{"formula": "rhombohedral LaLuAl2O6", "sg": "#155", "case": "(0001) plane strained biaxially by -1.2%", "xc": "DFT (PBEsol)", "strain normal to the (0001) plane [%]": 0.629}
{"formula": "hexagonal VN", "sg": "#194", "case": "(0001) plane strained biaxially by -1%", "xc": "DFT (r2SCAN)", "strain normal to the (0001) plane [%]": 0.469}
{"formula": "trigonal Ta3Mo2CrN6", "sg": "#156", "case": "(0001) plane strained biaxially by +1%", "xc": "DFT (PBEsol)", "strain normal to the (0001) plane [%]": -0.448}
{"formula": "hexagonal Cu6GaBi", "sg": "#187", "case": "(0001) plane strained biaxially by -1%", "xc": "DFT (PBE)", "strain normal to the (0001) plane [%]": 1.269}
{"formula": "trigonal NbMo2ReS8", "sg": "#156", "case": "(0001) plane strained biaxially by +1.5%", "xc": "rev-vdW-DF2", "strain normal to the (0001) plane [%]": -0.420}
{"formula": "β-Pt2Si", "case": "(0001) plane strained biaxially by +2.4%", "xc": "DFT (PBEsol)", "strain normal to the (0001) plane [%]": -3.721}
{"formula": "rhombohedral Ge2Si3", "sg": "#160", "case": "(0001) plane strained biaxially by -2.4%", "xc": "DFT (PBE)", "strain normal to the (0001) plane [%]": 0.943}
{"formula": "trigonal Ge3Si", "sg": "#156", "case": "(0001) plane strained biaxially by +2.4%", "xc": "DFT (PBEsol)", "strain normal to the (0001) plane [%]": -0.878}
{"formula": "27R-SiC", "case": "(0001) plane strained biaxially by +3%", "xc": "DFT (r2SCAN)", "strain normal to the (0001) plane [%]": -0.477}
{"formula": "trigonal HfZrS4", "sg": "#164", "case": "(0001) plane strained biaxially by -1.2%", "xc": "PBE+D3(BJ)", "strain normal to the (0001) plane [%]": 0.451}
{"formula": "trigonal V2SSe3", "sg": "#156", "case": "(0001) plane strained biaxially by +2%", "xc": "PBE+D3(BJ)", "strain normal to the (0001) plane [%]": -1.090}
{"formula": "trigonal CaMn2Sb2", "sg": "#164", "case": "(0001) plane strained biaxially by -0.8%", "xc": "DFT (PBEsol)", "strain normal to the (0001) plane [%]": 0.716}